Task: estimate the DFT-PBEsol result for RbCO3 [R-3c] (remark: doubtful: the average over energy may be far from the value at the Fermi level itself, and can even change the other way).
Answer: mean density of states in a window of roughly ±0.2 eV centred on EF 1.099 states/eV per atom

Q: What does DFT-PBEsol give for intermetallic Re5Ga [Cmmm] (on the lattice of Mn5Ga)?
A: The mean density of states in a window of roughly ±0.2 eV centred on EF is 0.597 states/eV per atom.